Simulation summary

- Sb2S2Te in R-3m: rev-vdW-DF2 energy of formation -0.22 eV per atom
- Y5ZrSb6 in #12: PBEsol elastic Debye temperature 275.9 K